First-principles data

LN-type zinc metatitanate, Na replacing Zn | the study of a defect (r²SCAN, against HSE06's band edges) | defect formation energy at mid-gap under the most favorable growth conditions: 0.17 eV
monoclinic Cd2Mg2Se3Te [C2, #5], Sb replacing Se | the study of a defect (r²SCAN+rVV10, against HSE06's band edges, with one trapped carrier's self-interaction removed) | defect formation energy at mid-gap under the most favorable growth conditions: 1.42 eV | defect formation energy at mid-gap on the lowest-energy site under the most favorable growth conditions: 1.42 eV
rhombohedral bismuth scandate [R3c, #161], antisite Bi on the Sc sublattice | the study of a defect (r²SCAN, against HSE06's band edges) | defect formation energy at mid-gap under the most favorable growth conditions: 0.77 eV
rhombohedral Ga4HgP4Se [R3m, #160], Cr replacing Ga | the study of a defect (r²SCAN, against HSE06's band edges) | defect formation energy at mid-gap under the most favorable growth conditions: 1.48 eV
orthorhombic O2Sb2Sr5 [Ima2, #46], Ge replacing Sb | the study of a defect (r²SCAN+rVV10, against HSE06's band edges, with one trapped carrier's self-interaction removed) | defect formation energy at mid-gap under the most favorable growth conditions: 0.33 eV | defect formation energy at mid-gap on the lowest-energy site under the most favorable growth conditions: 0.33 eV
monoclinic Cu2HfSe3 [C2/m, #12], H interstitial | the study of a defect (r²SCAN+rVV10, against HSE06's band edges) | defect formation energy at mid-gap under the most favorable growth conditions: 1.68 eV
tetragonal ordered Hf0.25Zr0.75O2 [I-42m, #121], Al interstitial | the study of a defect (r²SCAN, against HSE06's band edges, with one trapped carrier's self-interaction removed) | defect formation energy at mid-gap under the most favorable growth conditions: -1.35 eV | interstitial E_f at EF = Eg/2 (elemental chemical potential): -1.83 eV
rhombohedral BiO6Y3 [R-3, #148], Na interstitial | the study of a defect (r²SCAN, against HSE06's band edges) | defect formation energy at mid-gap under the most favorable growth conditions: 2.42 eV | formation energy of interstitial Na at mid-gap, referenced to elemental Na: 0.92 eV
cubic ordered Mg0.25Cd0.75Te [P-43m, #215], Na replacing Cd | the study of a defect (r²SCAN+rVV10, against HSE06's band edges, with one trapped carrier's self-interaction removed) | defect formation energy at mid-gap under the most favorable growth conditions: 0.55 eV
monoclinic AgGaSTe [Cc, #9], Mn replacing Ga | the study of a defect (r²SCAN+rVV10, against HSE06's band edges) | defect formation energy at mid-gap under the most favorable growth conditions: 0.46 eV
triclinic C5H7ON3S·3H2O [P-1, #2], Sb replacing S | the study of a defect (r²SCAN+rVV10, against HSE06's band edges) | defect formation energy at mid-gap under the most favorable growth conditions: 2.56 eV
ilmenite-type CuO3V [R-3, #148], Zr replacing vanadium | the study of a defect (r²SCAN, against HSE06's band edges) | defect formation energy at mid-gap under the most favorable growth conditions: 1.58 eV
triclinic ordered Ga1.5Al0.5O3 [P-1, #2], As interstitial | the study of a defect (r²SCAN, against HSE06's band edges) | defect formation energy at mid-gap under the most favorable growth conditions: 4.86 eV | interstitial E_f at EF = Eg/2 (elemental chemical potential): 4.86 eV
8H-silicon carbide [P63mc, #186], Cr replacing Si | the study of a defect (r²SCAN, against HSE06's band edges) | defect formation energy at mid-gap under the most favorable growth conditions: 1.82 eV
spinel AgIn5S8, Sn replacing In | the study of a defect (r²SCAN, against HSE06's band edges) | defect formation energy at mid-gap under the most favorable growth conditions: -0.51 eV
Zn5Te4Se [P3m1], In on Zn's site | the study of a defect (r²SCAN+rVV10, against HSE06's band edges) | defect formation energy at mid-gap under the most favorable growth conditions: 0.29 eV